Simulation summary

Ti-Ni-Rh-Ga compound TiNiRhGa (F-43m) / r2SCAN meta-GGA / interband contribution to ε2 at 3 eV 23 / interband contribution to ε2 at 5 eV 10
molybdenum chromium silicide MoCr5Si2 (P-4m2) / r2SCAN meta-GGA / interband contribution to ε2 at 0.5 eV 40 / interband contribution to ε2 at 0.75 eV 38 / interband contribution to ε2 at 1 eV 37 / interband contribution to ε2 at 1.25 eV 38 / interband contribution to ε2 at 1.5 eV 36 / interband contribution to ε2 at 2 eV 34
La2PdAu3Sn4 (P-4m2) / r2SCAN meta-GGA / interband contribution to ε2 at 0.5 eV 55 / interband contribution to ε2 at 0.75 eV 30 / interband contribution to ε2 at 1 eV 21 / interband contribution to ε2 at 1.25 eV 19 / interband contribution to ε2 at 1.5 eV 26 / interband contribution to ε2 at 2 eV 19
tantalum iron boride Ta7Fe3B8 (P6/mmm) / r2SCAN meta-GGA / interband contribution to ε2 at 3 eV 17 / interband contribution to ε2 at 5 eV 11
Ni-Ir-Ga compound NiIr3Ga4 (I4/mmm) / r2SCAN meta-GGA / interband contribution to ε2 at 3 eV 13 / interband contribution to ε2 at 5 eV 7.1
Ca2Au6Ge3 (P-62m) / r2SCAN meta-GGA / interband contribution to ε2 at 0.5 eV 49 / interband contribution to ε2 at 0.75 eV 41 / interband contribution to ε2 at 1 eV 46 / interband contribution to ε2 at 1.25 eV 30 / interband contribution to ε2 at 1.5 eV 22 / interband contribution to ε2 at 2 eV 20
Ir-Pt-Zn compound IrPt2Zn8 (Immm) / r2SCAN meta-GGA / interband contribution to ε2 at 0.5 eV 57 / interband contribution to ε2 at 0.75 eV 38 / interband contribution to ε2 at 1 eV 23 / interband contribution to ε2 at 1.25 eV 19 / interband contribution to ε2 at 1.5 eV 19 / interband contribution to ε2 at 2 eV 17
gold hafnium nitride AuHf3N2 (P63/mmc) / r2SCAN meta-GGA / interband contribution to ε2 at 3 eV 9.2 / interband contribution to ε2 at 5 eV 6.0
Ba-Ga-Al-Sn compound Ba5Ga3Al2Sn (P-6m2) / r2SCAN meta-GGA / interband contribution to ε2 at 3 eV 16 / interband contribution to ε2 at 5 eV 4.0
CaYAu2 (P4/mmm) / r2SCAN meta-GGA / interband contribution to ε2 at 0.5 eV 46 / interband contribution to ε2 at 0.75 eV 44 / interband contribution to ε2 at 1 eV 17 / interband contribution to ε2 at 1.25 eV 8.4 / interband contribution to ε2 at 1.5 eV 6.6 / interband contribution to ε2 at 2 eV 4.4
La-Hf-Ta-Ir compound LaHfTaIr2 (I-4m2) / r2SCAN meta-GGA / interband contribution to ε2 at 3 eV 11 / interband contribution to ε2 at 5 eV 11
Zr2Cu3Zn4 (Fmmm) / r2SCAN meta-GGA / interband contribution to ε2 at 3 eV 12 / interband contribution to ε2 at 5 eV 7.6
Sc-Rh-Ga compound ScRh5Ga4 (P4/mmm) / r2SCAN meta-GGA / interband contribution to ε2 at 3 eV 14 / interband contribution to ε2 at 5 eV 9.1
Nb-Pd-Ag compound NbPd6Ag5 (Cmmm) / r2SCAN meta-GGA / interband contribution to ε2 at 3 eV 13 / interband contribution to ε2 at 5 eV 5.1
lanthanum zinc silicide La2Zn2Si (C2/m) / r2SCAN meta-GGA / interband contribution to ε2 at 3 eV 10 / interband contribution to ε2 at 5 eV 8.5
Hf2MoRu (P4/mmm) / r2SCAN meta-GGA / interband contribution to ε2 at 0.5 eV 80 / interband contribution to ε2 at 0.75 eV 38 / interband contribution to ε2 at 1 eV 13 / interband contribution to ε2 at 1.25 eV 13 / interband contribution to ε2 at 1.5 eV 14 / interband contribution to ε2 at 2 eV 19
Fe-Pd compound FePd4 (I4/m) / r2SCAN meta-GGA / interband contribution to ε2 at 3 eV 11 / interband contribution to ε2 at 5 eV 5.1
Y-Cu-Au compound Y4CuAu3 (Pmm2) / r2SCAN meta-GGA / interband contribution to ε2 at 0.5 eV 78 / interband contribution to ε2 at 0.75 eV 52 / interband contribution to ε2 at 1 eV 40 / interband contribution to ε2 at 1.25 eV 33 / interband contribution to ε2 at 1.5 eV 20 / interband contribution to ε2 at 2 eV 12
Ca-Zn compound Ca3Zn11 (Immm) / r2SCAN meta-GGA / interband contribution to ε2 at 0.5 eV 106 / interband contribution to ε2 at 0.75 eV 76 / interband contribution to ε2 at 1 eV 48 / interband contribution to ε2 at 1.25 eV 37 / interband contribution to ε2 at 1.5 eV 30 / interband contribution to ε2 at 2 eV 17
Fe-Nb-In compound Fe2NbIn (P4/mmm) / r2SCAN meta-GGA / interband contribution to ε2 at 3 eV 17 / interband contribution to ε2 at 5 eV 9.5
cobalt nickel copper germanide CoNiCuGe (F-43m) / r2SCAN meta-GGA / interband contribution to ε2 at 3 eV 9.2 / interband contribution to ε2 at 5 eV 8.5
platinum indium germanide Pt2InGe (Pbcm) / r2SCAN meta-GGA / interband contribution to ε2 at 0.5 eV 68 / interband contribution to ε2 at 0.75 eV 41 / interband contribution to ε2 at 1 eV 34 / interband contribution to ε2 at 1.25 eV 21 / interband contribution to ε2 at 1.5 eV 14 / interband contribution to ε2 at 2 eV 10
Rh-Ga-Al compound Rh5Ga2Al (Pbam) / r2SCAN meta-GGA / interband contribution to ε2 at 3 eV 13 / interband contribution to ε2 at 5 eV 6.3
lanthanum iridium silicide La2Ir2Si (C2/c) / r2SCAN meta-GGA / interband contribution to ε2 at 3 eV 18 / interband contribution to ε2 at 5 eV 9.5
lanthanum copper germanide La2CuGe3 (Fmmm) / r2SCAN meta-GGA / interband contribution to ε2 at 0.5 eV 27 / interband contribution to ε2 at 0.75 eV 21 / interband contribution to ε2 at 1 eV 20 / interband contribution to ε2 at 1.25 eV 25 / interband contribution to ε2 at 1.5 eV 26 / interband contribution to ε2 at 2 eV 18
Ca-Rh-Ga compound Ca3Rh4Ga2 (C2/m) / r2SCAN meta-GGA / interband contribution to ε2 at 0.5 eV 56 / interband contribution to ε2 at 0.75 eV 29 / interband contribution to ε2 at 1 eV 26 / interband contribution to ε2 at 1.25 eV 23 / interband contribution to ε2 at 1.5 eV 22 / interband contribution to ε2 at 2 eV 16
barium bismuth copper oxide Ba2BiCuO6 (I4/mmm) / r2SCAN meta-GGA / interband contribution to ε2 at 0.5 eV 5.8 / interband contribution to ε2 at 0.75 eV 8.3 / interband contribution to ε2 at 1 eV 14 / interband contribution to ε2 at 1.25 eV 20 / interband contribution to ε2 at 1.5 eV 17 / interband contribution to ε2 at 2 eV 6.2
palladium platinum aluminum silicide Pd3PtAl3Si (R3) / r2SCAN meta-GGA / interband contribution to ε2 at 0.5 eV 7.9 / interband contribution to ε2 at 0.75 eV 5.8 / interband contribution to ε2 at 1 eV 14 / interband contribution to ε2 at 1.25 eV 23 / interband contribution to ε2 at 1.5 eV 27 / interband contribution to ε2 at 2 eV 18
Sr4LaIn5 (P4/mmm) / r2SCAN meta-GGA / interband contribution to ε2 at 3 eV 6.1 / interband contribution to ε2 at 5 eV 4.5
Sr2Ga7Si (P-4m2) / r2SCAN meta-GGA / interband contribution to ε2 at 0.5 eV 41 / interband contribution to ε2 at 0.75 eV 26 / interband contribution to ε2 at 1 eV 20 / interband contribution to ε2 at 1.25 eV 25 / interband contribution to ε2 at 1.5 eV 24 / interband contribution to ε2 at 2 eV 26
LaAu5In (I-4m2) / r2SCAN meta-GGA / interband contribution to ε2 at 0.5 eV 77 / interband contribution to ε2 at 0.75 eV 46 / interband contribution to ε2 at 1 eV 36 / interband contribution to ε2 at 1.25 eV 29 / interband contribution to ε2 at 1.5 eV 21 / interband contribution to ε2 at 2 eV 24
Zr-Ir compound Zr3Ir5 (Cmmm) / r2SCAN meta-GGA / interband contribution to ε2 at 3 eV 23 / interband contribution to ε2 at 5 eV 17